Computed values

r2SCAN meta-GGA predicts that VCuAu2 [P4/mmm] has a max. atomic-sphere spin moment ms of 2.01 μ_B. HSE06 hybrid DFT gives orthorhombic potassium indium oxide K5InO4 [Pmmn, no. 59] a computed energy gap of 3.24 eV.